Simulation summary

Compound  Space group  Method  Electronic contribution to the dielectric constant  Ionic permittivity  Refractive index  Optical anisotropy Δn  Normal-incidence reflectance below the band gap  High-frequency polarizability α∞ [Å³ per formula unit]
Ba6Y2PtRu3O18  #156  r²SCAN and HSE06  5.14  19.2  2.27  0.329  0.150  61.0